DFT results

AuAgTeS₃ (#14), element: S, hole: whole by r2SCAN, with a whole hole => S K-edge energy at the first inflection point (full core hole) 2470.0 eV, photon energy of the first S K-edge NEXAFS peak (FCH) 2470.6 eV, S K-edge XANES first-peak cross section (full core hole) 0.170 Mb, energy of the strongest S K-edge peak (full core hole) 2470.6 eV